First-principles data

We ran PET-OMat-S (machine-learned potential) on Ba2AgAuAsP (Cm) and found that its bulk modulus K is 52 GPa.
When InS3Sb (C2/m) (+1% biaxial strain in the (100) plane) is calculated with HSE06+D3(BJ), the computed Eg^dir is 1.811 eV, the energy difference ΔE with respect to the unstrained lattice is 1.715 meV/atom and the average in-plane stress (σxx + σyy)/2 (tensile > 0) is 1.171 GPa.
When B2C2Ca (I4/mcm) is calculated with PET-MAD-S 1.6 (machine-learned potential), the ΔEf is -0.5 eV atom⁻¹.
We ran GGA-PBEsol on AuCd5 (P-62m) (on the lattice of AuAg5) and found that its density of states N(E) averaged over approximately EF ± 0.2 eV is 0.239 states/eV per atom, its Drude ħω_p (rms average over x, y and z) is 7.456 eV, its ωp (basal plane) is 6.841 eV, its c-axis Drude plasma frequency is 8.555 eV, its orientation-averaged ρλ product is 11.78 10⁻¹⁶ Ω m² and its in-plane ρλ product is 13.84 10⁻¹⁶ Ω m².
We ran SevenNet-0 (machine-learned potential) on I6In2RbY (R3) and found that its minimum optical phonon frequency ω_min at the Γ point (imaginary modes negative) is 21.44 cm-1.
When NiPt (R-3m) is calculated with CHGNet 0.3.0 (machine-learned potential), the volume per atom is 13 Å^3/atom.
When AgBa2O6Sb (I4/m) is calculated with GGA-PBEsol, the ΔEf is -1.8 eV atom⁻¹.
We ran SevenNet-0 (machine-learned potential) on NbPdPtRh (I-4m2) and found that its minimum optical phonon frequency ω_min at the Γ point (imaginary modes negative) is 69.56 cm-1.
We ran HSE on In4BiSb2Se (I-42m) and found that its volume per atom is 36 Å^3/atom.
We ran r²SCAN on Mg5SSeTe3 (R3m) (-0.8% uniaxial strain along [0001]) and found that its volume per atom is 30 Å^3/atom.
When ZrRhCo4 (F-43m) is calculated with r²SCAN, the computed band gap is 0.0 eV.
When MgZn5S4Te2 (P3m1) is calculated with GGA-PBEsol, the VRH shear modulus G is 22.42 GPa, the Young's modulus (Voigt–Reuss–Hill average) is 59.90 GPa, the single-crystal elastic constant C11 is 98.01 GPa, the single-crystal elastic constant C12 is 42.83 GPa and the single-crystal elastic constant C13 is 36.23 GPa.
When LiTa2 (P21/m) is calculated with DFT-LDA, the volume per atom is 17 Å^3/atom.
When ordered HfSi0.75Ge0.25 (Pm) is calculated with r²SCAN, the volume per atom is 17 Å^3/atom.
We ran PET-MAD-S 1.6 (machine-learned potential) on CsNS3 (R3m) and found that its bulk modulus K is 10 GPa.
We ran GGA-PBEsol on PtCuAl2 (I-4m2) and found that its computed band gap is 0.0 eV.
We ran AM05 on AuCuSn (I4/mmm) and found that its density of states N(E) averaged over approximately EF ± 0.2 eV is 0.287 states/eV per atom.
We ran PET-OMat-S (machine-learned potential) on Be2Se2TeZn (I-4m2) and found that its minimum optical phonon frequency ω_min at the Γ point (imaginary modes negative) is 80.11 cm-1.
When ClF4Li (I-4) is calculated with r2SCAN+D3(BJ)-ATM, the volume per atom is 14 Å^3/atom.
We ran PBEsol+SOC on NbVMn2 (Fm-3m) (on the lattice of NbVMo2) (remark: doubtful) and found that its density of states N(E) averaged over approximately EF ± 0.2 eV is 0.855 states/eV per atom, its maximum local spin moment is 1.745 μ_B and its highest atom-resolved orbital moment mL in absolute value is 0.035 μ_B.
When BrH4ILi2O2 (Pmm2) (+1% uniaxial strain along [001]) is calculated with DD-RSH-CAM, the computed Eg^dir is 6.427 eV.
When CoPd5 (P-62m) is calculated with SevenNet-0 (machine-learned potential), the ΔEf is 0.0 eV atom⁻¹.
We ran GLLB-SC on BaHf3S8Sr (Cm) (remark: doubtful) and found that its electron effective mass is 0.76 m₀.
We ran MACE-MPA-0 (machine-learned potential) on Al3GaO4P4Zn4 (P1) and found that its bulk modulus K is 100 GPa.